Task: estimate the HSE06 on r²SCAN geometries result for an added Ir atom in a-Si₂N₂O (charge -1, Fermi level at the gap centre, ⟨lowest-energy site⟩ averaged over the simulation cells) (remark: not checked against measurements; a learned potential made the glass; the guest binds to a flaw of the glass in some cells).
Answer: solution energy referenced to the isolated Ir atom -4.36 eV